First-principles data

Formula  Space group  Theory  Remark  Result
orthorhombic strontium dihydroxide  Pnma, #62  r²SCAN  -  elastic constant (C44) 14.9 GPa; elastic constant (C55) 22.3 GPa; elastic constant (C66) 20.6 GPa
cubic Fe4NbV  F-43m, #216  r²SCAN  -  elastic constant (C11) 198 GPa; elastic constant (C12) 113 GPa; elastic constant (C44) 128 GPa
monoclinic As2FeO6Sr2  C2/m, #12  r2SCAN+U  -  elastic constant (C11) 150 GPa; elastic constant (C12) 43.7 GPa; elastic constant (C13) 47.8 GPa; elastic constant (C22) 154 GPa; elastic constant (C23) 2.2 GPa; elastic constant (C33) 96.0 GPa
orthorhombic IrMg2RuSn4  Amm2, #38  r²SCAN  -  elastic constant (C44) 33.8 GPa; elastic constant (C55) 35.8 GPa; elastic constant (C66) 80.2 GPa
triclinic C11H12N4O8Zn2  P-1, #2  r2SCAN+rVV10  -  elastic constant (C24) 12.0 GPa; elastic constant (C25) 1.7 GPa; elastic constant (C26) 6.0 GPa; elastic constant (C34) 9.4 GPa; elastic constant (C35) -2.4 GPa; elastic constant (C36) -3.3 GPa
Na2Mn(SO4)2·2H2O  P21/c  r2SCAN+U  -  elastic constant (C46) -1.8 GPa
SnTe2  I-42d  r2SCAN+rVV10  -  elastic constant (C11) 26.3 GPa; elastic constant (C12) 6.6 GPa; elastic constant (C13) 17.6 GPa; elastic constant (C33) 32.6 GPa; elastic constant (C44) 17.8 GPa; elastic constant (C66) 12.1 GPa
orthorhombic GaMgS4Sn  Imma, #74  r²SCAN  -  elastic constant (C11) 128 GPa; elastic constant (C12) 36.2 GPa; elastic constant (C13) 53.1 GPa; elastic constant (C22) 121 GPa; elastic constant (C23) 62.3 GPa; elastic constant (C33) 109 GPa
trigonal AlF6LiZn  P-31c, #163  r²SCAN  -  elastic constant (C11) 136 GPa; elastic constant (C12) 64.1 GPa; elastic constant (C13) 25.0 GPa; elastic constant (C33) 73.9 GPa; elastic constant (C44) 23.4 GPa; elastic constant (C15) -6.9 GPa
CaAu3Ga4  P4/mmm  r²SCAN  -  elastic constant (C11) 106 GPa; elastic constant (C12) 58.2 GPa; elastic constant (C13) 80.9 GPa; elastic constant (C33) 113 GPa; elastic constant (C44) 24.8 GPa; elastic constant (C66) 17.8 GPa
tetragonal Au7Ca2In  P-4m2, #115  r²SCAN  elastically unstable  elastic constant (C11) 89.5 GPa; elastic constant (C12) 91.5 GPa; elastic constant (C13) 79.4 GPa; elastic constant (C33) 150 GPa; elastic constant (C44) 22.5 GPa; elastic constant (C66) 35.4 GPa
monoclinic Ga3Sn4  C2/m, #12  r²SCAN  -  elastic constant (C44) 34.8 GPa; elastic constant (C55) 34.2 GPa; elastic constant (C66) 23.3 GPa; elastic constant (C15) -19.0 GPa; elastic constant (C25) 20.5 GPa; elastic constant (C35) 0.7 GPa